compound  case  theory  remark  energy relative to the polar orthorhombic Pca2_1 film [meV per formula unit]
polar orthorhombic (Pca21) ZrO2 with Ti on 6.25% of the cation sites  clamped to the polar phase's (111) plane at -2% biaxial strain, in its own lowest orientation, one quasi-random Zr30Ti2O64 cell  HSE06 on r2SCAN+rVV10 geometries  not checked against measurements  -0.4
Ca-doped monoclinic HfO2 (P21/c) with Ca on 3.12% of cation sites and charge-compensating vacancies on 1.56% of O sites  epitaxially strained to the (111) plane of the polar phase at +1% biaxial strain, in its own lowest-energy orientation, single Hf31CaO63 SQS  DFT (PBEsol)  not checked against measurements  22.3